Simulation summary

HSE06 on r2SCAN geometries run on InN (No. 186), growth-type intrinsic stacking fault (I1) on (0001), under 2% compressive biaxial strain in the plane, repeated every 49 Å (remark: not checked against measurements) finished: calculated band gap reduction = 0.020 eV, VBM shift relative to the perfect crystal = 0.009 eV, CBM shift relative to the perfect crystal = -0.011 eV, calculated band gap of the perfect crystal = 0.671 eV
r2SCAN run on BN (No. 216), CTB on (111), a rotation twin, under 2% compressive biaxial strain in the plane, repeated every 36 Å (remark: not checked against measurements; a shift away from the gap comes only from the repetition) finished: calculated band gap reduction = -0.048 eV, VBM shift relative to the perfect crystal = 0.013 eV, CBM shift relative to the perfect crystal = 0.061 eV
TASK on r2SCAN geometries run on SiC (No. 216), CTB on (111), a rotation twin, under 2% tensile biaxial strain in the plane, repeated every 35 Å (remark: not checked against measurements; a shift away from the gap comes only from the repetition; not converged with the faults' spacing) finished: calculated band gap reduction = -0.063 eV, VBM shift relative to the perfect crystal = 0.003 eV, CBM shift relative to the perfect crystal = 0.066 eV
TASK on r2SCAN geometries run on InP (No. 186), IDB*-type inversion domain boundary on the (11-20) plane, repeated every 30 Å (remark: not checked against measurements; a shift away from the gap comes only from the repetition) finished: calculated band gap reduction = -0.034 eV, VBM shift relative to the perfect crystal = -0.005 eV, CBM shift relative to the perfect crystal = 0.029 eV